DFT results

## Ru at the Σ11 (113)[1-10] symmetric tilt grain boundary in fcc Rh, substituting for Rh 1.3 Å from the boundary plane, one solute atom per 0.84 nm²
r2SCAN results
remark: this method missed its lab check
solute binding energy relative to a substitutional site in bulk Rh, negative if bound: 0.01 eV

## F segregant at the N-terminated Rh(111)/TiN(111) coincidence interface, one solute atom per 1.00 nm², matched at 16:13 surface cells, rotated by 13.9°, TiN strained by -0.4% and -0.4%
r2SCAN results
remark: not checked against measurements; an idealized interface, with no sites tried inside the TiN; a lower, rearranged form isn't counted
segregation energy at the most stable site, relative to a substitutional site in bulk Rh (negative = favorable segregation): -1.72 eV